Computed values

According to DFT-r2SCAN, orthorhombic Cu2MgZrO4 [Pbcm] has a density of 5.07 g/cm³, an energy above competing phases of 56 meV/atom and a cohesive energy of 5.59 eV/atom.
According to DFT-r2SCAN, Os4SeS7 [R3] has a density of 9.62 g/cm³, an energy above competing phases of 18 meV/atom and a cohesive energy of 5.05 eV/atom.
According to DFT-r2SCAN, orthorhombic Hf6IrGa2 [Cmcm] has a density of 13.00 g/cm³, an energy above competing phases of 136 meV/atom, a cohesive energy of 6.11 eV/atom and a states at Fermi level of 0.74 per eV per atom.
At the DFT-r2SCAN level, rhombohedral Ca2Y2HfCO2N2 [R3m] shows a density of 6.04 g/cm³, an energy above competing phases of 97 meV/atom and a cohesive energy of 6.36 eV/atom.
At the r2SCAN+rVV10 level, triclinic Ta14S29 [P1] shows a density of 6.50 g/cm³, an energy above competing phases of 47 meV/atom, a cohesive energy of 5.93 eV/atom and a states at Fermi level of 0.33 per eV per atom.
According to r2SCAN+rVV10, Y3Pt5Bi5 [R3m] has a density of 12.13 g/cm³, an energy above competing phases of 165 meV/atom, a cohesive energy of 5.07 eV/atom and a states at Fermi level of 0.27 per eV per atom.
According to DFT-r2SCAN, Re3I5Cl4 [P21/m] has a density of 5.11 g/cm³, an energy above competing phases of 4 meV/atom and a cohesive energy of 3.29 eV/atom.
At the r2SCAN+rVV10 level, rhombohedral La2CoSi [R3m] shows a density of 5.62 g/cm³, an energy above competing phases of 75 meV/atom, a cohesive energy of 4.98 eV/atom and a states at Fermi level of 0.75 per eV per atom.
At the DFT-r2SCAN level, Ti9Pb2C6 [P-31m] shows a density of 6.37 g/cm³, an energy above competing phases of 45 meV/atom, a cohesive energy of 6.28 eV/atom and a states at Fermi level of 0.40 per eV per atom.
At the r2SCAN+rVV10 level, cubic Tb4Y12As15Te [Im-3m] shows a density of 6.19 g/cm³, an energy above competing phases of -1 meV/atom and a states at Fermi level of 0.10 per eV per atom.
When As2O5 (P212121) is measured, the cohesive energy is 4.0329 eV per atom (0 K). When As2O5 (phase not stated) is measured, the density is 4.32 g/cm³ (amorphous powder). According to DFT-r2SCAN, As2O5 [P41212] has a density of 4.44 g/cm³, an energy above competing phases of -144 meV/atom and a cohesive energy of 4.06 eV/atom.
According to DFT-r2SCAN, triclinic La8Bi7IO32 [P1] has a density of 7.42 g/cm³, an energy above competing phases of 54 meV/atom and a cohesive energy of 5.00 eV/atom.
According to r2SCAN+rVV10, Li2CdSnTe4 [I-42m] has a density of 4.86 g/cm³, an energy above competing phases of 4 meV/atom and a cohesive energy of 2.90 eV/atom.
According to r2SCAN+rVV10, hexagonal Ge3SbN3S3 [P63] has a density of 4.23 g/cm³, an energy above competing phases of 86 meV/atom and a cohesive energy of 4.04 eV/atom.
According to DFT-r2SCAN, monoclinic W10Ge10Si9 [C2/m] has a density of 10.72 g/cm³, an energy above competing phases of 70 meV/atom, a cohesive energy of 5.61 eV/atom and a states at Fermi level of 0.14 per eV per atom.
At the r2SCAN+U+rVV10 level, monoclinic Ni(NO3)2 [P21/c] shows a density of 3.31 g/cm³ and an energy above competing phases of 5 meV/atom.
According to DFT-r2SCAN, trigonal Ni2GaGe2 [P3m1] has a density of 7.88 g/cm³, a cohesive energy of 4.12 eV/atom and a states at Fermi level of 0.514 per eV per atom.
According to r2SCAN+U+rVV10, WTeO6 [R-3] has a density of 7.14 g/cm³ and an energy above competing phases of 17 meV/atom.
At the DFT-r2SCAN level, Zn4Be3Ge3O12S [P-43n] shows a density of 4.30 g/cm³, an energy above competing phases of -11 meV/atom and a cohesive energy of 4.90 eV/atom.
According to DFT-r2SCAN, cubic PbMg8Hf7F48 [Fm-3m] has a density of 4.23 g/cm³, an energy above competing phases of 4 meV/atom and a cohesive energy of 5.45 eV/atom.
At the r2SCAN+rVV10 level, tetragonal Ba2Mg2RuO2 [I4/mmm] shows a density of 5.66 g/cm³, an energy above competing phases of 262 meV/atom, a cohesive energy of 4.39 eV/atom and a states at Fermi level of 0.12 per eV per atom.
According to DFT-r2SCAN, cubic ZrCo4Zn [F-43m] has a density of 8.37 g/cm³, an energy above competing phases of 14 meV/atom, a cohesive energy of 4.51 eV/atom and a states at Fermi level of 1.15 per eV per atom.
At the r2SCAN+rVV10 level, triclinic Mg3Si4O10(O2) [P-1] shows a density of 2.77 g/cm³, an energy above competing phases of 110 meV/atom and a cohesive energy of 5.94 eV/atom.
At the DFT-r2SCAN level, tetragonal ScMg17Ge9 [I-4m2] shows a density of 3.17 g/cm³, an energy above competing phases of 23 meV/atom, a cohesive energy of 2.88 eV/atom and a states at Fermi level of 0.19 per eV per atom.